Hg2CuTi-type Mn2CoGe, substitutional Pt impurity at the Co site (Pt_Co), 1-in-8 replacement / PET-OMat-S (machine-learned potential) / substitution energy: 0.28 eV
Bi4As2Se3 (No. 164), substitutional Sn impurity at the As site (Sn_As), 1-in-8 replacement / r2SCAN+D3(BJ) / substitution energy: 1.26 eV